DFT results

1. C at the Σ3 (112)[1-10] symmetric tilt grain boundary in fcc Ir, 1.38 solute atoms per nm²: RPBE (remark: the same calculation in r2SCAN missed its lab check) lowest segregation energy E_seg,min with respect to the most stable solute site in bulk Ir (negative if bound) -0.92 eV